PbCd5S6 (Pm), arsenic-on-sulfur substitution (As_S) (site 1 of 6), 1 in 12 by r2SCAN meta-GGA → a-axis lattice constant 7.387 Å, lattice constant b 4.199 Å, lattice parameter c 10.47 Å, ⟨d⟩ from the doped site to its 4 NNs 2.565 Å, relative variation of the volume per atom 2.535 %
wurtz-stannite Cu2HgSiSe4 by DFT-LDA → calculated E_gap (HOMO-LUMO) 0.080 eV
Fe3C-type Pt3Si, (100) slab, 8.3 Å film by r2SCAN meta-GGA → N(E) within ~0.2 eV of EF 0.510 states/eV per atom
Rh7Ni2 (P-31m), (0001) slab, 12.8 Å film by HSE06 hybrid DFT → calculated E_gap 0.00 eV
TiCuAl (P-6m2), (11-20) slab, 8.4 Å film by DFT (PBEsol) → surface energy per unit area 2.02 J/m²
CaIrSn (P4/nmm), (100) slab, 11.0 Å film by DFT-LDA (remark: doubtful: it includes the strain energy of another functional's geometry) → surface energy per unit area 1.24 J/m²
Ba2PtSi (Amm2), rubidium-on-barium substitution (Rb_Ba) (next to 6 Ba, 3 Pt and 4 Si), 1 in 16 by HSE06 hybrid DFT → N(E) within ~0.4 eV of EF 0.421 states/eV per atom
Cd2Hg2ZnS5 (I-4m2) by DFT-LDA → volume 23.3 Å³/atom
ZrMnGe, (001) surface slab, about 14 Å thick (on the ordered crystal's own axes), with Ta for the outermost Zr by HSEsol → calculated E_gap 0.00 eV
Cs4HClBr2 (P2/m), tellurium-on-chlorine substitution (Te_Cl), 1 in 4 by SevenNet-l3i5+D3(BJ) (machine-learned potential) → substitution energy 3.06 eV
ScZrS (P4/nmm), antimony-on-scandium substitution (Sb_Sc), 1 in 8 by DFT (PBEsol) → substitution energy 1.76 eV
RhPt8 (I4/mmm) by PET-OMat-S (machine-learned potential) → volume 15.5 Å³/atom